## RbLaS2 (10-17) surface in #166
DFT (r2SCAN) results
surface energy: 0.43 J/m²

## YZr3Ir2 (121) surface in #26
DFT (r2SCAN) results
surface energy: 1.69 J/m²

## Hf2TaB6 (0001) surface in #191
DFT (r2SCAN) results
surface energy: 3.34 J/m²

## TlBiP2Se6 (101) surface in #14
r2SCAN+rVV10 results
surface energy: 0.30 J/m²

## SnIrSe in P21/c, (100) surface
DFT (r2SCAN) results
surface energy: 1.07 J/m²

## SrSiTeO6 in P312, (11-22) surface
DFT (r2SCAN) results
surface energy: 1.05 J/m²

## Mn2Co3Si (0001) surface in #164
DFT (r2SCAN) results
surface energy: 2.67 J/m²

## Ba2La2O5 (001) surface in #14
DFT (r2SCAN) results
surface energy: 0.77 J/m²

## LaNiCuSn2 (103) surface in #129, spin-restricted
DFT (r2SCAN) results
surface energy: 1.12 J/m²

## KSnAs in P63mc, (10-11) surface
r2SCAN+rVV10 results
remark: may be polar
surface energy: 0.63 J/m²

## Pd5InAl2 (114) surface in #139
DFT (r2SCAN) results
surface energy: 1.38 J/m²

## Sc2Si2O7 (011) surface in #14
DFT (r2SCAN) results
surface energy: 1.25 J/m²

## FePt2 in I4/mmm, (101) surface
DFT (r2SCAN) results
surface energy: 2.10 J/m²

## Fe7Rh (111) surface in #229
DFT (r2SCAN) results
surface energy: 2.66 J/m²

## Cs2PdAs2 (130) surface in #63
r2SCAN+rVV10 results
remark: may be polar
surface energy: 0.44 J/m²

## Fe2Co4GaSi (001) surface in #123
DFT (r2SCAN) results
surface energy: 2.81 J/m²

## Sc2BiP (10-12) surface in #194
r2SCAN+rVV10 results
surface energy: 1.20 J/m²

## LiCaP in Pnma, (010) surface
r2SCAN+U results
surface energy: 0.90 J/m²

## Fe6RhSi (312) surface in #123
DFT (r2SCAN) results
surface energy: 2.36 J/m²

## Fe8Co (100) surface in #139
DFT (r2SCAN) results
surface energy: 2.46 J/m²

## Sc2InO (001) surface in #63
DFT (r2SCAN) results
surface energy: 1.28 J/m²

## ordered MgGeAs0.5P1.5 (111) surface in #5
DFT (r2SCAN) results
remark: may be polar
surface energy: 0.91 J/m²

## Bi3FeO7 (010) surface in #4
r2SCAN+U results
remark: perhaps lowered by a distortion
surface energy: 0.56 J/m²

## CsSbTeO6 in Imma, (101) surface
DFT (r2SCAN) results
surface energy: 0.99 J/m²

## Ga4GeSb2Te (101) surface in #121
r2SCAN+rVV10 results
surface energy: 0.77 J/m²

## Sr3W2O9 (001) surface in #15
DFT (r2SCAN) results
surface energy: 0.63 J/m²

## Ni3V2O8 (130) surface in #64
DFT (r2SCAN) results
surface energy: 1.14 J/m²

## Fe3Rh (211) surface in #123
DFT (r2SCAN) results
surface energy: 2.58 J/m²

## Zn4TeSe2S in I-42m, (102) surface
DFT (r2SCAN) results
surface energy: 0.40 J/m²

## KOsF6 (14-50) surface in #148
DFT (r2SCAN) results
surface energy: 0.15 J/m²

## PbNiF6 in R-3, (0001) surface
DFT (r2SCAN) results
surface energy: 0.52 J/m²

## Y6Ir5 (20-3) surface in #12
r2SCAN+rVV10 results
surface energy: 1.48 J/m²